Relaxed structures from a DFT study of Si on C's site at the Si core of the basal 90° Shockley partial in SiC (P63mc)

They can include metastable forms and reference structures, such as a clean host or a free molecule. Learned potentials proposed many of the starting structures, and made any amorphous part.

The defect in the dipole's cell (C447Si449, charge +1, net moment 1 μB), relaxed in r2SCAN:
896
Lattice="19.5527 -20.1928 -1.5565 17.7566 20.1928 1.5522 0 0 12.3107" pbc="T T T"
Si 8.976 -2.386 -0.185
C 8.89 -5.504 -0.063
C 17.586 -17.959 -0.01
Si 19.379 -17.337 -0.007
C 19.458 -15.446 -0.009
Si 15.943 -14.787 -0.011
Si 21.247 -14.822 -0.01
C 15.97 -12.9 -0.011
C 21.284 -12.92 -0.012
Si 14.205 -12.27 -0.012
Si 19.513 -12.285 -0.011
Si 24.852 -12.315 -0.018
C 14.203 -10.399 -0.012
C 19.519 -10.394 -0.011
C 24.861 -10.405 -0.011
Si 12.428 -9.787 -0.014
Si 17.741 -9.764 -0.011
Si 23.08 -9.76 -0.011
Si 28.431 -9.774 -0.015
C 12.41 -7.915 -0.019
C 17.717 -7.872 -0.01
C 23.067 -7.848 -0.008
C 28.44 -7.847 -0.008
Si 8.882 -7.352 -0.035
Si 14.168 -7.281 -0.012
Si 19.484 -7.241 -0.009
Si 24.847 -7.208 -0.009
Si 30.245 -7.245 -0.003
C 14.127 -5.405 -0.009
C 19.429 -5.351 -0.007
C 24.812 -5.293 -0.003
C 30.278 -5.344 0.002
Si 10.644 -4.887 -0.019
Si 5.412 -4.812 -0.021
Si 15.87 -4.748 -0.006
Si 21.191 -4.708 -0.008
Si 32.093 -4.702 -0.006
Si 26.597 -4.632 0.025
C 10.653 -3.056 -0.009
C 5.496 -2.926 -0.019
C 15.77 -2.857 0.001
C 21.072 -2.81 -0.008
C 32.242 -2.79 0.018
Si 13.985 -2.254 0.003
Si 3.797 -2.238 0.011
Si 19.253 -2.197 -0.004
Si 24.585 -2.12 0.035
C 13.783 -0.367 0.027
C 19.048 -0.311 -0.001
C 36.017 -0.3 -0.001
C 26.471 -2.684 0.12
C 4.06 -0.345 0.072
Si 5.938 0.243 0.123
Si 11.989 0.228 0.071
Si 30.525 -2.045 0.154
Si 27.157 0.557 0.352
Si 9.406 0.203 1.201
C 8.075 -3.028 1.362
Si 25.051 0.544 1.419
C 8.968 2.094 1.413
C 20.238 -17.978 1.535
C 22.122 -15.465 1.53
C 16.807 -15.428 1.528
Si 23.922 -14.852 1.523
Si 18.588 -14.804 1.528
C 13.324 -12.879 1.528
C 18.623 -12.91 1.527
C 23.953 -12.941 1.523
Si 16.857 -12.277 1.527
Si 22.179 -12.296 1.526
C 11.547 -10.408 1.526
C 16.858 -10.396 1.527
C 22.188 -10.395 1.528
C 27.538 -10.414 1.524
Si 9.771 -9.804 1.523
Si 15.083 -9.773 1.527
Si 20.406 -9.762 1.529
Si 25.759 -9.759 1.525
C 9.764 -7.942 1.511
C 15.06 -7.892 1.526
C 20.386 -7.862 1.53
C 25.76 -7.833 1.528
Si 11.528 -7.324 1.526
Si 16.82 -7.255 1.529
Si 22.16 -7.228 1.53
Si 27.549 -7.193 1.531
C 6.259 -5.456 1.515
C 11.507 -5.464 1.529
C 16.768 -5.371 1.532
C 22.108 -5.332 1.533
C 27.556 -5.261 1.541
Si 8.031 -4.876 1.457
Si 13.239 -4.786 1.529
Si 18.52 -4.726 1.533
Si 23.877 -4.68 1.536
Si 29.394 -4.668 1.535
C 2.898 -2.87 1.542
C 13.166 -2.896 1.541
C 18.405 -2.832 1.536
Si 6.377 -2.358 1.526
Si 11.395 -2.311 1.526
Si 16.603 -2.216 1.542
Si 21.912 -2.176 1.542
Si 33.168 -2.176 1.55
C 21.678 -0.291 1.537
C 33.374 -0.276 1.517
Si 19.879 0.332 1.544
Si 35.18 0.344 1.534
Si 29.942 0.43 1.522
C 19.718 2.223 1.543
Si 5.186 2.796 1.544
Si 10.752 2.755 1.515
Si 16.149 2.822 1.546
Si 21.458 2.872 1.542
Si 31.865 2.909 1.543
C 5.25 4.696 1.536
C 10.688 4.657 1.531
C 16.066 4.712 1.543
C 21.391 4.754 1.546
C 31.922 4.788 1.544
Si 7.058 5.305 1.509
Si 12.469 5.312 1.539
Si 17.834 5.357 1.543
Si 28.424 5.465 1.546
C 7.077 7.226 1.527
C 12.444 7.222 1.54
C 17.797 7.251 1.543
C 23.116 7.288 1.548
C 28.424 7.325 1.542
Si 10.655 7.847 1.538
Si 16.012 7.869 1.543
Si 21.338 7.891 1.545
Si 26.649 7.921 1.547
C 10.659 9.764 1.543
C 16.008 9.764 1.544
C 21.328 9.767 1.542
C 26.642 9.778 1.538
Si 14.23 10.398 1.543
Si 19.557 10.398 1.543
Si 24.866 10.386 1.54
C 14.254 12.307 1.546
C 19.573 12.288 1.544
C 24.866 12.252 1.535
Si 16.043 12.928 1.546
Si 21.349 12.9 1.542
C 16.101 14.825 1.549
C 21.393 14.781 1.543
Si 17.899 15.45 1.55
C 23.739 -2.782 1.553
C 29.47 -2.763 1.593
Si 27.66 -2.098 1.596
C 11.155 -0.422 1.592
C 1.352 -0.315 1.552
C 16.388 -0.331 1.559
Si 3.16 0.304 1.568
Si 14.566 0.284 1.584
C 3.358 2.195 1.552
C 14.38 2.177 1.55
C 30.083 2.309 1.561
C 24.906 2.392 1.551
Si 26.656 3.005 1.594
C 26.662 4.852 1.572
Si 23.14 5.413 1.552
C 18.017 17.348 1.556
Si 16.274 17.996 1.555
C 28.168 -0.235 1.692
C 6.749 -0.523 1.758
C 8.28 -0.528 2.472
Si 8.81 -2.358 2.906
Si 8.882 -7.338 3.045
C 8.879 -5.479 3.02
Si 10.617 -4.831 3.049
Si 24.672 -2.123 3.046
C 24.403 -0.236 3.006
C 30.794 -0.246 3.027
Si 7.944 2.717 2.972
C 7.955 4.64 3.026
C 17.578 -17.961 3.067
Si 19.374 -17.337 3.07
C 19.454 -15.446 3.067
Si 15.951 -14.777 3.068
Si 21.244 -14.821 3.066
C 15.975 -12.895 3.067
C 21.282 -12.919 3.065
Si 14.208 -12.271 3.068
Si 19.511 -12.286 3.067
Si 24.855 -12.313 3.058
C 14.205 -10.402 3.067
C 19.518 -10.395 3.068
C 24.866 -10.399 3.064
Si 12.43 -9.792 3.064
Si 17.74 -9.765 3.067
Si 23.083 -9.757 3.066
Si 28.433 -9.765 3.064
C 12.416 -7.925 3.059
C 17.716 -7.873 3.068
C 23.074 -7.844 3.068
C 28.442 -7.832 3.072
Si 14.17 -7.282 3.063
Si 19.484 -7.242 3.069
Si 24.856 -7.201 3.068
Si 30.24 -7.218 3.077
C 14.13 -5.406 3.064
C 19.428 -5.352 3.072
C 24.829 -5.286 3.068
C 30.269 -5.298 3.086
Si 5.413 -4.817 3.065
Si 15.869 -4.746 3.071
Si 21.19 -4.709 3.072
Si 32.095 -4.702 3.076
Si 26.621 -4.622 3.072
C 5.503 -2.94 3.072
C 10.576 -2.937 3.056
C 15.765 -2.853 3.078
C 21.064 -2.816 3.077
C 32.193 -2.797 3.084
C 26.572 -2.683 3.074
Si 3.794 -2.247 3.08
Si 13.975 -2.248 3.085
Si 19.25 -2.199 3.078
Si 30.411 -2.124 3.102
C 13.696 -0.366 3.14
C 3.979 -0.349 3.11
C 19.04 -0.314 3.076
C 36.015 -0.3 3.08
Si 5.772 0.241 3.146
Si 0.518 0.324 3.096
Si 17.239 0.312 3.088
Si 22.538 0.365 3.053
Si 32.571 0.376 3.061
C 6.072 2.131 3.067
C 11.661 2.119 3.086
C 17.066 2.205 3.083
C 22.35 2.25 3.082
C 32.709 2.263 3.079
C 27.523 2.379 3.143
Si 2.494 2.832 3.094
Si 13.451 2.781 3.09
Si 18.818 2.846 3.08
Si 24.062 2.939 3.102
Si 34.492 2.878 3.078
Si 29.275 3.014 3.089
C 13.376 4.679 3.08
C 18.738 4.732 3.081
C 24.027 4.806 3.1
C 29.296 4.858 3.084
Si 9.759 5.275 3.065
Si 15.155 5.334 3.082
Si 20.495 5.378 3.083
Si 31.069 5.444 3.082
Si 25.778 5.452 3.107
C 9.758 7.204 3.075
C 15.123 7.236 3.082
C 20.461 7.265 3.083
C 25.768 7.314 3.09
Si 7.977 7.858 3.07
Si 13.334 7.855 3.081
Si 18.681 7.88 3.082
Si 23.991 7.909 3.086
Si 29.309 7.925 3.082
C 13.336 9.76 3.083
C 18.672 9.766 3.082
C 23.983 9.772 3.08
Si 11.557 10.403 3.086
Si 16.899 10.398 3.082
Si 22.21 10.393 3.081
C 11.577 12.32 3.095
C 16.921 12.297 3.084
C 22.218 12.272 3.08
Si 13.372 12.942 3.088
Si 18.703 12.918 3.084
Si 23.991 12.87 3.073
C 13.421 14.845 3.09
C 18.759 14.808 3.087
Si 20.545 15.428 3.085
Si 15.235 15.464 3.091
C 15.363 17.364 3.102
Si 18.924 17.98 3.096
Si 11.818 0.219 3.187
Si 27.849 0.575 3.401
Si 8.342 0.213 4.293
C 8.061 -3.007 4.496
Si 29.999 0.554 4.5
C 8.797 2.08 4.503
C 20.237 -17.976 4.607
C 22.122 -15.463 4.603
C 16.805 -15.43 4.606
Si 18.587 -14.805 4.607
Si 23.922 -14.849 4.597
C 13.321 -12.884 4.607
C 18.622 -12.911 4.606
C 23.953 -12.938 4.597
Si 16.857 -12.277 4.607
Si 22.179 -12.294 4.602
C 11.548 -10.408 4.604
C 16.858 -10.395 4.607
C 22.19 -10.393 4.604
C 27.538 -10.411 4.599
Si 9.772 -9.805 4.598
Si 15.083 -9.772 4.605
Si 20.408 -9.76 4.606
Si 25.76 -9.755 4.603
C 9.764 -7.944 4.584
C 15.059 -7.89 4.604
C 20.39 -7.859 4.607
C 25.76 -7.829 4.607
Si 11.527 -7.321 4.59
Si 16.82 -7.255 4.607
Si 22.167 -7.223 4.607
Si 27.544 -7.182 4.612
C 6.259 -5.462 4.597
C 11.506 -5.458 4.582
C 16.766 -5.371 4.609
C 22.121 -5.323 4.609
C 27.535 -5.243 4.624
Si 8.022 -4.867 4.556
Si 13.245 -4.798 4.604
Si 18.518 -4.727 4.61
Si 23.899 -4.67 4.607
Si 29.345 -4.617 4.609
C 2.904 -2.866 4.621
C 13.18 -2.918 4.613
C 18.399 -2.834 4.614
C 23.804 -2.764 4.6
C 29.341 -2.635 4.606
Si 11.414 -2.364 4.626
Si 6.381 -2.299 4.609
Si 16.602 -2.217 4.617
Si 21.939 -2.175 4.604
Si 33.144 -2.176 4.61
C 1.372 -0.316 4.642
C 16.399 -0.331 4.624
C 21.692 -0.292 4.585
C 33.365 -0.28 4.607
Si 14.59 0.287 4.641
Si 19.883 0.331 4.605
Si 35.174 0.342 4.617
Si 25.114 0.4 4.594
C 3.373 2.189 4.635
C 14.395 2.179 4.623
C 19.717 2.222 4.618
C 24.955 2.29 4.631
C 30.13 2.395 4.622
Si 10.683 2.683 4.599
Si 5.207 2.782 4.628
Si 16.156 2.825 4.621
Si 21.456 2.87 4.618
Si 31.894 2.945 4.62
C 10.655 4.617 4.61
C 5.258 4.687 4.616
C 16.07 4.714 4.62
C 21.39 4.754 4.621
C 26.661 4.837 4.648
C 31.937 4.812 4.62
Si 7.065 5.292 4.588
Si 12.451 5.293 4.616
Si 17.836 5.358 4.62
Si 23.136 5.422 4.628
Si 28.422 5.459 4.631
C 7.08 7.22 4.605
C 12.435 7.212 4.618
C 17.799 7.252 4.621
C 23.113 7.293 4.624
C 28.423 7.322 4.623
Si 10.652 7.848 4.615
Si 16.013 7.869 4.62
Si 21.337 7.894 4.622
Si 26.649 7.92 4.626
C 10.657 9.765 4.62
C 16.009 9.764 4.621
C 21.327 9.769 4.62
C 26.642 9.777 4.616
Si 14.232 10.399 4.621
Si 19.557 10.397 4.621
Si 24.867 10.388 4.617
C 14.257 12.307 4.624
C 19.573 12.287 4.622
C 24.867 12.256 4.612
Si 16.046 12.927 4.624
Si 21.348 12.899 4.62
C 16.105 14.823 4.627
C 21.393 14.779 4.621
Si 17.902 15.45 4.628
C 18.022 17.349 4.636
Si 16.278 17.995 4.636
Si 27.389 -2.074 4.667
C 6.597 -0.403 4.688
Si 3.19 0.299 4.667
Si 26.664 2.981 4.675
C 11.024 -0.535 4.836
C 26.912 -0.228 4.776
C 9.483 -0.555 5.513
Si 8.976 -2.386 5.971
C 17.588 -17.959 6.141
Si 19.38 -17.337 6.146
C 19.458 -15.445 6.145
Si 15.943 -14.787 6.145
Si 21.247 -14.821 6.144
C 15.97 -12.9 6.144
C 21.284 -12.92 6.142
Si 14.206 -12.27 6.144
Si 19.513 -12.285 6.143
Si 24.853 -12.311 6.135
C 14.203 -10.399 6.143
C 19.519 -10.394 6.144
C 24.864 -10.398 6.141
Si 12.428 -9.787 6.142
Si 17.741 -9.764 6.144
Si 23.083 -9.756 6.143
Si 28.433 -9.766 6.139
C 12.409 -7.915 6.137
C 17.717 -7.872 6.145
C 23.074 -7.843 6.146
C 28.443 -7.832 6.146
Si 8.882 -7.351 6.12
Si 14.168 -7.281 6.143
Si 19.485 -7.241 6.146
Si 24.856 -7.2 6.147
Si 30.24 -7.217 6.136
C 8.89 -5.504 6.092
C 14.127 -5.405 6.147
C 19.429 -5.351 6.147
C 30.269 -5.297 6.131
Si 10.644 -4.887 6.136
Si 5.413 -4.812 6.134
Si 15.869 -4.748 6.149
Si 21.192 -4.708 6.145
Si 32.091 -4.695 6.142
C 10.653 -3.056 6.147
C 5.497 -2.926 6.137
C 21.07 -2.811 6.14
C 32.178 -2.782 6.136
Si 19.252 -2.198 6.148
Si 30.382 -2.116 6.1
C 24.251 -0.256 6.104
C 36.025 -0.301 6.146
C 30.648 -0.215 6.079
Si 22.486 0.359 6.13
Si 32.519 0.379 6.129
C 11.688 2.12 6.142
Si 7.955 2.721 6.09
C 7.959 4.643 6.125
Si 9.759 5.279 6.144
Si 7.978 7.86 6.146
C 24.827 -5.283 6.153
Si 26.618 -4.62 6.185
C 15.768 -2.857 6.157
C 26.566 -2.679 6.242
Si 13.984 -2.254 6.159
Si 3.799 -2.238 6.167
Si 24.638 -2.121 6.166
C 13.782 -0.367 6.183
C 4.062 -0.345 6.227
C 19.047 -0.312 6.152
Si 11.989 0.228 6.226
Si 0.513 0.326 6.166
Si 17.233 0.312 6.165
C 6.102 2.14 6.184
C 17.064 2.204 6.162
C 22.344 2.25 6.153
C 32.7 2.263 6.156
C 27.513 2.358 6.226
Si 2.492 2.836 6.167
Si 13.463 2.793 6.153
Si 18.818 2.844 6.158
Si 24.061 2.941 6.155
Si 34.489 2.875 6.159
Si 29.264 2.969 6.178
C 13.381 4.686 6.155
C 18.738 4.73 6.159
C 24.026 4.806 6.159
C 29.29 4.832 6.167
Si 15.158 5.337 6.157
Si 20.495 5.377 6.16
Si 25.779 5.447 6.181
Si 31.063 5.435 6.161
C 9.758 7.206 6.152
C 15.124 7.238 6.158
C 20.462 7.264 6.16
C 25.768 7.311 6.167
Si 13.334 7.855 6.156
Si 18.681 7.879 6.16
Si 23.992 7.908 6.162
Si 29.309 7.926 6.16
C 13.335 9.761 6.158
C 18.673 9.765 6.16
C 23.983 9.772 6.157
Si 11.557 10.406 6.158
Si 16.9 10.397 6.16
Si 22.21 10.392 6.158
C 11.578 12.324 6.162
C 16.923 12.296 6.162
C 22.218 12.271 6.158
Si 13.374 12.942 6.163
Si 18.704 12.918 6.161
Si 23.992 12.867 6.153
C 13.426 14.846 6.167
C 18.761 14.808 6.164
Si 20.547 15.43 6.163
Si 15.235 15.464 6.166
C 15.35 17.365 6.17
Si 18.931 17.98 6.175
Si 5.938 0.243 6.278
Si 27.181 0.547 6.525
Si 9.406 0.203 7.357
C 8.075 -3.028 7.518
Si 8.031 -4.876 7.613
C 29.471 -2.761 7.628
Si 25.061 0.54 7.575
C 8.968 2.094 7.568
C 20.238 -17.977 7.688
C 22.122 -15.465 7.684
C 16.812 -15.423 7.683
Si 23.923 -14.852 7.676
Si 18.591 -14.801 7.683
C 13.324 -12.879 7.684
C 18.624 -12.908 7.682
C 23.953 -12.941 7.675
Si 16.858 -12.277 7.682
Si 22.179 -12.295 7.68
C 11.548 -10.408 7.682
C 16.858 -10.396 7.682
C 22.189 -10.395 7.681
C 27.538 -10.414 7.676
Si 9.771 -9.804 7.679
Si 15.083 -9.773 7.682
Si 20.406 -9.761 7.683
Si 25.759 -9.759 7.68
C 9.764 -7.942 7.667
C 15.06 -7.892 7.681
C 20.386 -7.862 7.684
C 25.76 -7.832 7.685
Si 11.528 -7.324 7.681
Si 16.82 -7.255 7.684
Si 22.161 -7.228 7.684
Si 27.549 -7.192 7.692
C 6.259 -5.456 7.671
C 11.507 -5.464 7.684
C 16.768 -5.371 7.687
C 22.109 -5.332 7.685
C 27.557 -5.26 7.705
Si 13.239 -4.786 7.685
Si 18.52 -4.726 7.687
Si 23.879 -4.68 7.686
Si 29.395 -4.666 7.683
C 2.898 -2.871 7.697
C 13.166 -2.896 7.697
C 18.405 -2.832 7.689
C 23.743 -2.782 7.674
Si 6.377 -2.358 7.682
Si 11.395 -2.311 7.681
Si 16.603 -2.216 7.697
Si 21.915 -2.177 7.68
Si 33.171 -2.175 7.663
C 11.155 -0.422 7.748
C 1.353 -0.315 7.706
C 16.387 -0.331 7.714
C 21.683 -0.291 7.679
C 33.387 -0.277 7.651
Si 3.161 0.304 7.723
Si 14.566 0.285 7.739
Si 19.881 0.331 7.692
Si 35.185 0.343 7.677
Si 29.938 0.436 7.666
C 3.358 2.195 7.706
C 14.38 2.177 7.705
C 19.719 2.223 7.696
C 30.083 2.314 7.706
C 24.911 2.388 7.71
Si 5.187 2.796 7.699
Si 10.752 2.755 7.67
Si 16.149 2.822 7.701
Si 21.458 2.872 7.694
Si 31.865 2.91 7.699
C 5.25 4.697 7.69
C 10.688 4.657 7.686
C 16.066 4.712 7.697
C 21.392 4.753 7.699
C 26.664 4.847 7.73
C 31.922 4.79 7.698
Si 7.058 5.306 7.663
Si 12.469 5.313 7.694
Si 17.834 5.356 7.698
Si 23.14 5.412 7.704
Si 28.424 5.465 7.706
C 7.077 7.228 7.681
C 12.444 7.223 7.696
C 17.798 7.251 7.698
C 23.116 7.287 7.701
C 28.424 7.325 7.699
Si 10.653 7.847 7.692
Si 16.012 7.868 7.698
Si 21.339 7.891 7.699
Si 26.649 7.92 7.703
C 10.657 9.764 7.694
C 16.009 9.763 7.699
C 21.328 9.767 7.698
C 26.642 9.779 7.693
Si 14.232 10.397 7.698
Si 19.558 10.397 7.699
Si 24.866 10.386 7.695
C 14.257 12.305 7.7
C 19.574 12.287 7.7
C 24.866 12.252 7.69
Si 16.046 12.926 7.7
Si 21.349 12.9 7.697
C 16.105 14.822 7.702
C 21.393 14.781 7.699
Si 17.902 15.449 7.704
C 18.023 17.346 7.707
Si 16.282 17.994 7.702
Si 27.661 -2.096 7.762
Si 26.663 2.996 7.762
C 6.749 -0.523 7.914
C 28.164 -0.237 7.887
C 8.28 -0.528 8.627
Si 30.559 -2.035 9.041
Si 8.81 -2.358 9.061
C 30.865 -0.179 9.126
Si 7.944 2.717 9.127
C 17.584 -17.957 9.222
Si 19.377 -17.336 9.225
C 19.456 -15.444 9.223
Si 15.953 -14.776 9.223
Si 21.246 -14.82 9.222
C 15.976 -12.894 9.223
C 21.283 -12.919 9.22
Si 14.208 -12.272 9.224
Si 19.513 -12.285 9.222
Si 24.854 -12.317 9.212
C 14.205 -10.402 9.222
C 19.519 -10.394 9.222
C 24.863 -10.406 9.216
Si 12.431 -9.792 9.22
Si 17.74 -9.765 9.222
Si 23.081 -9.76 9.22
Si 28.431 -9.774 9.217
C 12.416 -7.925 9.215
C 17.716 -7.873 9.223
C 23.068 -7.849 9.222
C 28.44 -7.846 9.227
Si 8.882 -7.339 9.201
Si 14.171 -7.282 9.219
Si 19.484 -7.242 9.224
Si 24.848 -7.209 9.224
Si 30.246 -7.247 9.214
C 8.879 -5.48 9.175
C 14.13 -5.406 9.22
C 19.428 -5.352 9.226
C 24.815 -5.295 9.224
C 30.281 -5.348 9.212
Si 5.413 -4.817 9.22
Si 10.617 -4.831 9.205
Si 15.87 -4.746 9.226
Si 21.189 -4.709 9.225
Si 32.097 -4.706 9.223
Si 26.6 -4.633 9.234
C 5.501 -2.94 9.228
C 10.576 -2.937 9.212
C 15.766 -2.853 9.233
C 21.068 -2.814 9.224
C 32.256 -2.802 9.202
C 26.483 -2.685 9.201
Si 3.792 -2.247 9.236
Si 13.976 -2.248 9.241
Si 19.252 -2.199 9.229
Si 24.624 -2.123 9.179
C 19.042 -0.314 9.227
C 36.014 -0.298 9.23
C 24.374 -0.232 9.154
Si 0.517 0.324 9.249
Si 17.24 0.312 9.241
Si 22.526 0.367 9.2
Si 32.605 0.397 9.196
C 6.071 2.131 9.223
C 11.662 2.119 9.241
C 17.066 2.205 9.237
C 22.343 2.253 9.234
C 32.727 2.278 9.229
Si 2.494 2.832 9.248
Si 13.451 2.781 9.245
Si 18.818 2.846 9.234
Si 34.501 2.886 9.232
C 7.955 4.64 9.181
C 13.376 4.679 9.236
C 18.738 4.732 9.236
C 29.299 4.853 9.24
Si 9.759 5.275 9.22
Si 15.155 5.334 9.237
Si 20.495 5.378 9.237
Si 31.071 5.443 9.238
C 9.758 7.204 9.23
C 15.123 7.236 9.237
C 20.462 7.265 9.237
C 25.767 7.314 9.245
Si 7.977 7.857 9.223
Si 13.334 7.855 9.237
Si 18.681 7.88 9.237
Si 23.991 7.908 9.24
Si 29.309 7.924 9.238
C 13.336 9.76 9.237
C 18.672 9.766 9.237
C 23.982 9.772 9.235
Si 11.557 10.403 9.231
Si 16.899 10.398 9.238
Si 22.21 10.393 9.236
C 11.578 12.319 9.229
C 16.921 12.297 9.24
C 22.218 12.272 9.236
Si 13.372 12.942 9.236
Si 18.703 12.918 9.239
Si 23.991 12.87 9.229
C 13.421 14.846 9.236
C 18.759 14.808 9.242
Si 20.545 15.428 9.24
Si 15.235 15.463 9.239
C 15.365 17.363 9.233
Si 18.924 17.98 9.25
C 13.697 -0.366 9.295
C 3.977 -0.349 9.266
Si 5.771 0.24 9.302
Si 11.819 0.219 9.343
C 27.532 2.369 9.307
Si 24.054 2.946 9.253
Si 29.28 3.004 9.252
C 24.024 4.811 9.252
Si 25.777 5.452 9.261
Si 27.872 0.554 9.613
Si 8.342 0.213 10.448
Si 30.001 0.513 10.639
C 9.765 -7.944 10.739
Si 11.527 -7.321 10.745
C 11.506 -5.458 10.737
Si 8.022 -4.867 10.711
C 8.06 -3.007 10.651
Si 29.262 -2.554 10.749
C 21.683 -0.289 10.739
C 8.797 2.08 10.658
Si 7.065 5.291 10.743
C 20.236 -17.975 10.764
C 22.121 -15.463 10.759
C 16.81 -15.425 10.762
Si 23.922 -14.85 10.752
Si 18.59 -14.803 10.763
C 13.321 -12.886 10.762
C 18.624 -12.909 10.761
C 23.953 -12.94 10.752
Si 16.858 -12.277 10.762
Si 22.179 -12.296 10.758
C 11.548 -10.408 10.758
C 16.858 -10.395 10.762
C 22.188 -10.396 10.76
C 27.535 -10.418 10.755
Si 9.772 -9.806 10.754
Si 15.083 -9.772 10.76
Si 20.407 -9.761 10.761
Si 25.751 -9.77 10.758
C 15.059 -7.89 10.76
C 20.387 -7.86 10.763
C 25.74 -7.856 10.763
Si 16.82 -7.255 10.762
Si 22.162 -7.226 10.762
Si 27.518 -7.223 10.767
C 6.259 -5.462 10.752
C 16.767 -5.37 10.765
C 22.114 -5.327 10.764
C 27.491 -5.314 10.779
Si 13.246 -4.798 10.759
Si 29.329 -4.812 10.76
Si 18.519 -4.726 10.765
Si 23.888 -4.674 10.762
C 2.899 -2.865 10.777
C 13.181 -2.918 10.769
C 18.404 -2.833 10.768
C 23.785 -2.764 10.756
Si 11.414 -2.364 10.781
Si 6.381 -2.299 10.764
Si 16.605 -2.217 10.772
Si 21.928 -2.173 10.759
Si 33.154 -2.165 10.764
Si 27.094 -1.979 10.831
C 6.597 -0.403 10.843
C 1.366 -0.315 10.798
C 16.402 -0.331 10.779
C 33.374 -0.268 10.761
Si 3.187 0.299 10.823
Si 14.591 0.287 10.796
Si 19.879 0.332 10.76
Si 35.177 0.344 10.772
Si 25.049 0.434 10.751
C 3.372 2.189 10.79
C 14.396 2.179 10.778
C 19.713 2.223 10.772
C 24.933 2.314 10.785
C 30.145 2.377 10.777
Si 10.683 2.683 10.754
Si 5.206 2.782 10.783
Si 16.157 2.825 10.776
Si 21.451 2.872 10.772
Si 31.899 2.942 10.774
Si 26.657 2.979 10.825
C 10.655 4.617 10.765
C 5.257 4.686 10.771
C 16.07 4.713 10.775
C 21.389 4.755 10.776
C 26.658 4.837 10.802
C 31.941 4.812 10.775
Si 12.452 5.292 10.771
Si 17.837 5.358 10.775
Si 23.133 5.424 10.782
Si 28.423 5.454 10.786
C 7.08 7.218 10.759
C 12.436 7.211 10.773
C 17.799 7.252 10.776
C 23.112 7.295 10.779
C 28.424 7.319 10.779
Si 10.652 7.847 10.769
Si 16.013 7.869 10.775
Si 21.336 7.894 10.777
Si 26.649 7.919 10.781
C 10.658 9.764 10.772
C 16.008 9.764 10.776
C 21.327 9.769 10.775
C 26.642 9.777 10.771
Si 14.231 10.4 10.776
Si 19.556 10.398 10.776
Si 24.867 10.388 10.772
C 14.254 12.309 10.777
C 19.572 12.287 10.778
C 24.867 12.256 10.767
Si 16.044 12.929 10.778
Si 21.348 12.899 10.776
C 16.101 14.826 10.781
C 21.392 14.779 10.777
Si 17.9 15.451 10.782
C 18.018 17.35 10.788
Si 16.273 17.996 10.784
C 26.792 -0.159 10.937
C 11.024 -0.535 10.991
C 9.483 -0.555 11.668
Si 7.955 2.721 12.246
C 24.216 -0.251 12.269
C 30.717 -0.163 12.276
Si 0.509 0.326 12.325
Si 17.233 0.312 12.322
Si 22.466 0.361 12.295
Si 32.541 0.401 12.292
C 6.102 2.14 12.339
C 11.688 2.12 12.297
C 17.063 2.204 12.318
C 22.335 2.253 12.31
C 32.716 2.276 12.314
Si 2.491 2.836 12.323
Si 13.463 2.793 12.308
Si 18.817 2.844 12.315
Si 34.496 2.882 12.314
Si 24.049 2.95 12.31
Si 29.269 2.954 12.325
C 7.959 4.643 12.281
C 13.381 4.686 12.311
C 18.738 4.73 12.315
C 24.021 4.812 12.317
C 29.292 4.823 12.322
Si 9.76 5.279 12.3
Si 15.158 5.337 12.312
Si 20.495 5.377 12.316
Si 25.777 5.45 12.334
Si 31.064 5.432 12.314
C 9.759 7.206 12.307
C 15.124 7.238 12.313
C 20.462 7.264 12.316
C 25.767 7.313 12.322
Si 7.977 7.856 12.302
Si 13.335 7.854 12.311
Si 18.681 7.88 12.315
Si 23.991 7.908 12.318
Si 29.309 7.925 12.314
C 13.336 9.759 12.313
C 18.672 9.766 12.315
C 23.983 9.772 12.312
Si 11.558 10.401 12.313
Si 16.899 10.399 12.316
Si 22.21 10.392 12.314
C 11.578 12.316 12.317
C 16.92 12.298 12.317
C 22.218 12.271 12.313
Si 13.371 12.942 12.318
Si 18.702 12.919 12.317
Si 23.991 12.867 12.308
C 13.423 14.85 12.321
C 18.758 14.81 12.32
Si 20.545 15.431 12.319
Si 15.233 15.467 12.321
C 15.353 17.368 12.325
Si 18.925 17.981 12.331
C 27.508 2.363 12.378
